According to PBEsol, a neutral tungsten-on-cobalt antisite in intermetallic WMoRu5Co (space group Amm2, No. 38) (supercell of 32 atoms) has an electronic density of states near the Fermi level (within about 0.4 eV) of 0.914 states/eV per atom. According to r2SCAN, Zn substituting for Pt in Mn3PtNi4 (space group Cmmm) (1 in 4) has an electronic density of states near the Fermi level (within about 0.4 eV) of 0.578 states/eV per atom, a spin polarisation near the Fermi level of -28.06 %, a net spin magnetisation per cell of 55.85 μB and a maximum site-projected spin moment of 3.797 μB. At the r²SCAN+rVV10 level, a copper dopant on an iron site in intermetallic SrFe2In3 (space group Cmcm, No. 63) (1/8 substitution) (remark: not the ground state) shows an electronic density of states near the Fermi level (within about 0.4 eV) of 0.518 states/eV per atom, a spin polarisation near the Fermi level of -38.92 %, a net spin magnetisation per cell of 18.8 μB and a maximum site-projected spin moment of 2.951 μB. At the HSE06 level, CsCl-type NiAl shows an electronic density of states near the Fermi level (within about 0.4 eV) of 0.295 states/eV per atom.